Calculated properties

| Crystal | Symmetry | System | Method | Theoretical band gap [eV] | experiment |
|---|---|---|---|---|---|
| hexagonal O2 Si1 | P6422 | -1.6% biaxial strain in the (0001) plane | PBE | 5.72 | unstrained O2 Si1 (amorphous, fused silica): band gap = 9.0 eV (298 K) |
| monoclinic TaNb3C4 (tantalum niobium carbide) | C2/m | at 1.5 GPa | PBE | 0.00 | - |
| tetragonal HfO2 (hafnium oxide) | P42/nmc | -3% biaxial strain in the (001) plane | PBE | 4.58 | unstrained HfO2 (phase not stated): band gap = 5.8 eV (approximate) |
| SnSi2 | I-4m2 | - | LDA | 0.17 | - |